First-principles data

Calculations on NbMoSeTe3 (P-6m2) (-2.25% uniaxial strain along [1-100]) with HSEsol yield an average DOS within approximately ±0.4 eV of the Fermi level of 0.443 states/eV per atom. With SOGGA, we obtain for ZrNbHg6 (Amm2) a calculated E_gap of 0.00 eV. With r2SCAN meta-GGA, we obtain for hexagonal FeNi7 (#187) an average DOS within approximately ±0.2 eV of the Fermi level of 1.226 states/eV per atom, a spin polarization P close to the Fermi level of -77.53 %, a maximum local spin moment of 3.179 Bohr magnetons and a local orbital moment on the most magnetic species of 0.053 Bohr magnetons. With r2SCAN meta-GGA, we obtain for tetragonal TiNbMo6 (#123) (+1.5% [110]/[001] shear strain) an average nearest-neighbour interatomic distance of 2.728 Å, a d_min(Mo–first shell) of 2.726 Å and a maximum first-shell bond length around molybdenum of 2.759 Å.